DFT results

DD-RSH-CAM predicts that Pd on Ti's site in rhombohedral BaTiO3 [R3m] (remark: this charge state isn't settled) has a d_min(Pd–O), q = -3 of 2.22 Å and a Pd dopant offset from the lattice site at q = -3 of 0.12 Å.
r2SCAN meta-GGA gives a Pd dopant on a Mg site (Pd_Mg) in normal spinel MgAl2O4 a d_min(Pd–O), q = -1 of 2.03 Å, a Pd dopant offset from the lattice site at q = -1 of 0.32 Å, a d_min(Pd–O), q = -2 of 1.94 Å and a Pd dopant offset from the lattice site at q = -2 of 0.77 Å.